Computed values

As₂Se₃ (#2), hole-type charge carriers by HSE06+SOC => Seebeck coefficient at 900 K (doping 1e+18 per cm³) 637 μV/K, Seebeck coefficient at 900 K (doping 1e+19 per cm³) 439 μV/K, Seebeck coefficient at 900 K (doping 1e+20 per cm³) 245 μV/K, Seebeck coefficient at 900 K (doping 1e+21 per cm³) 79 μV/K